crystal	functional	remark	result
iridium(111) on an anatase-structured titanium dioxide (001) substrate	r2SCAN+rVV10	this method failed a lab check: a work of adhesion's change between two substrates	W_sep 1.27 J/m²; work of adhesion Wad (at most 2γ_metal) 1.27 J/m²; equilibrium contact angle 124 degrees
calcium bromide (010) on top of cadmium telluride (100)	r2SCAN+rVV10	-	W_sep 0.46 J/m²; minimum interfacial distance 2.84 Å; interface dipole -0.45 eV
hexagonal molybdenum disulfide (0001) on top of strontium titanate (100)	r2SCAN+rVV10	-	W_sep 0.49 J/m²; minimum interfacial distance 2.83 Å; interface dipole -0.17 eV
CuAu(101) on a N-terminated ditantalum nitride (−12−11) substrate	r2SCAN+rVV10	-	W_sep 2.63 J/m²; work of adhesion Wad (at most 2γ_metal) 2.63 J/m²; equilibrium contact angle 29 degrees; interlayer distance at the interface 1.49 Å
Fm-3m NiO(100) on C2/c Ba2ZnO3(001)	r2SCAN+rVV10	-	W_sep 0.99 J/m²; minimum interfacial distance 2.00 Å; interface dipole 1.21 eV
titanium carbide (100) on top of platinum(II) sulfide (101)	r2SCAN+rVV10	this method failed a lab check: work of separation	W_sep 1.32 J/m²
indium(001) on top of AsS2(100)	r2SCAN+rVV10	this method failed a lab check: work of separation	W_sep 0.56 J/m²
lead sulfide (111) on top of Cu2MgSiS4(010)	r2SCAN+rVV10	-	W_sep 0.23 J/m²; minimum interfacial distance 3.24 Å; interface dipole -0.19 eV
scandium aluminate (001) on top of SrMg2N2(10-11)	r2SCAN+rVV10	-	W_sep 0.99 J/m²; minimum interfacial distance 2.07 Å; interface dipole 0.78 eV
Pnma PtSi(011) on P6/mmm BaAg5(10-10)	r2SCAN+rVV10	-	W_sep 2.20 J/m²; minimum interfacial distance 2.39 Å; work function difference (film minus the substrate) 2.19 eV
tungsten carbide (11-20) on top of Mo3Ga(110)	r2SCAN+rVV10	-	W_sep 5.36 J/m²; minimum interfacial distance 1.94 Å; work function difference (film minus the substrate) 0.84 eV
zinc(0001) on a ruthenium diboride (110) substrate	r2SCAN+rVV10	-	W_sep 1.99 J/m²; work of adhesion Wad (at most 2γ_metal) 1.15 J/m²; equilibrium contact angle 0 degrees; interlayer distance at the interface 1.89 Å
tantalum dioxide (110) on top of zirconium monogermanide (001)	r2SCAN+rVV10	-	W_sep 1.97 J/m²; minimum interfacial distance 2.21 Å; work function difference (film minus the substrate) -0.52 eV
gallium fluoride (01-12) on top of yttrium chromite (110)	r2SCAN+rVV10	-	W_sep 2.10 J/m²; minimum interfacial distance 1.86 Å; interface dipole 2.21 eV
germanium selenide (100) on top of magnesium oxide (100)	r2SCAN+rVV10	-	W_sep 0.46 J/m²; minimum interfacial distance 3.00 Å; interface dipole 0.02 eV
Pnma PtGe(011) on Pnma PdSi(011)	r2SCAN+rVV10	-	W_sep 2.74 J/m²; minimum interfacial distance 2.46 Å; work function difference (film minus the substrate) 0.05 eV
LaZn(110) on top of Ag3AsSe3(11-20)	r2SCAN+rVV10	this method failed a lab check: work of separation	W_sep 1.99 J/m²
P-31m CdAs2O6(10-10) on P42/mmc PtS(101)	r2SCAN+rVV10	-	W_sep 1.15 J/m²; minimum interfacial distance 1.55 Å; interface dipole 1.64 eV
ruthenium dioxide (101) on top of Ti2AlC(0001)	r2SCAN+rVV10	-	W_sep 5.88 J/m²; minimum interfacial distance 1.90 Å; work function difference (film minus the substrate) 0.49 eV
hafnium triselenide (001) on top of disilicon dinitride oxide (110)	r2SCAN+rVV10	-	W_sep 0.25 J/m²; minimum interfacial distance 1.82 Å; interface dipole -0.82 eV
P-3m1 Ta2C(10-10) on P-3m1 La2O2S(01-11)	r2SCAN+rVV10	this method failed a lab check: work of separation	W_sep 1.83 J/m²
tantalum carbide (100) on top of RbErS2(10-11)	r2SCAN+rVV10	this method failed a lab check: work of separation	W_sep 0.42 J/m²
Ho2O2Se(01-11) on top of magnesium titanate (01-12)	r2SCAN+rVV10	-	W_sep 1.14 J/m²; minimum interfacial distance 2.01 Å; interface dipole 0.22 eV
Nb(110) on S-ended Ti2SC(0001) (211 MAX structure)	r2SCAN+rVV10	-	W_sep 3.40 J/m²; work of adhesion Wad (at most 2γ_metal) 3.40 J/m²; equilibrium contact angle 68 degrees; interlayer distance at the interface 1.99 Å
Pnma Pd3B(001) on Pnma Sb2S3(100)	r2SCAN+rVV10	this method failed a lab check: work of separation	W_sep 0.99 J/m²
I41/a BaMoO4(001) on P21/c La2Si2O7(001)	r2SCAN+rVV10	-	W_sep 1.02 J/m²; minimum interfacial distance 2.22 Å; interface dipole -0.16 eV
barium magnesium fluoride (010) on top of strontium pyrotantalate (010)	r2SCAN+rVV10	-	W_sep 1.13 J/m²; minimum interfacial distance 2.45 Å; interface dipole 0.02 eV
Te3SeO8(001) on top of CaNb2O4(011)	r2SCAN+rVV10	-	W_sep 2.07 J/m²; minimum interfacial distance 1.85 Å; interface dipole 0.45 eV
InGaSb2(100) [zincblende (110)] on top of Gd3NbO7(100)	r2SCAN+rVV10	-	W_sep 0.95 J/m²; minimum interfacial distance 2.07 Å; interface dipole 1.76 eV
I-4 ZnAl2Te4(100) on I-42d CuInSe2(110)	r2SCAN+rVV10	-	W_sep 0.16 J/m²; minimum interfacial distance 3.07 Å; interface dipole -0.50 eV
hexagonal niobium nitride (10-10) on top of NdZn(110)	r2SCAN+rVV10	-	W_sep 2.52 J/m²; minimum interfacial distance 2.02 Å; work function difference (film minus the substrate) 2.27 eV
titanium disilicide (021) [Cmcm] on top of RbO(011)	r2SCAN+rVV10	this method failed a lab check: work of separation	W_sep 0.50 J/m²